First-principles data

r²SCAN shifted to the HSE06 gap run on orthorhombic CaZrO3 (Pnma) finished: long-wavelength refractive index = 1.99, ion-clamped dielectric constant = 3.95, index of refraction at 589 nm = 2.02, long-wavelength birefringence = 0.017, birefringence Δn at 589 nm = 0.018, Abbe coefficient = 38; vs lab value: refractive index = 2.06 (orthorhombic perovskite, at 589 nm, greatest principal value)